Calculated properties

With an estimate of Ce³⁺'s light (r2SCAN+U ΔSCF and a learned potential's force constants, scaled to measurement), we obtain for CaLa5Si12ON21 (space group P1) an estimated Ce³⁺ 5d→4f emission energy of 2.41 eV.
With r2SCAN+rVV10, without spin-orbit coupling, averaged at 300 K, over all directions, we obtain for the sodium actinium sulfide NaAcS2 (space group R-3m) an average hole effective mass of 1.72 m0.
With DFT (r2SCAN), we obtain for the tin oxide Sn5O6 (space group P2_1/c) a D_calc of 5.77 g cm⁻³, a decomposition energy (negative if stable) of 27 meV per atom and an atomization energy per atom of 4.53 eV/atom.
Calculations on the radium tin oxide RaSnO3 (space group P6_3/mmc) with DFT (r2SCAN) yield a D_calc of 8.58 g cm⁻³, a decomposition energy (negative if stable) of -29 meV per atom and an atomization energy per atom of 5.01 eV/atom.
Calculations on KNaTlGaF6 (space group P42/mmc) with DFT (r2SCAN) yield a modulus of rigidity (G) of 26 GPa and an E of 68 GPa.
Calculations on ZrTa2Si2C2 (space group R-3m) with DFT (r2SCAN) yield a modulus of rigidity (G) of 120 GPa and an E of 300 GPa.
With r2SCAN+rVV10, we obtain for Mg2SiSe4 (space group I-4) a D_calc of 3.70 g cm⁻³, a decomposition energy (negative if stable) of 72 meV per atom and an atomization energy per atom of 3.76 eV/atom.
Calculations on the barium lanthanum oxide BaLa2O2 (space group I4/mmm) with r2SCAN+rVV10 yield an atomic volume of 33.4 Å³ per atom.